Computed values

Zr4As3N (space group Pm-3m)
functional: PET-OMAD-S (machine-learned potential)
remark: doubtful: the cell and its end members may not have kept one structure
excess enthalpy over a mechanical mixture of Fm-3m ZrN and Fm-3m ZrAs: 352.1 meV atom⁻¹

TaCu5(101) (space group P4/mmm), 5.2 Å film
functional: r2SCAN+SOC
calculated band-gap energy: 0.00 eV